Calculated properties

Compound & Space group & Method & Remark & Formation energy from the elements [eV per atom] \\
\hline
LaY2AlO6 & R3 & SevenNet-l3i5+D3(BJ) (machine-learned potential) & - & -3.4 \\
MgCdZn2Si2O8 & Pm & SevenNet-0+D3(BJ) (machine-learned potential) & - & -2.1 \\
Ti2OsRu3Si2 & Pn-3m & optB86b-vdW & doubtful: it includes the strain energy of another functional's geometry & -0.8 \\
Pt5Al & P4/mmm & HSE06 hybrid DFT & doubtful: it includes the strain energy of another functional's geometry & -0.5 \\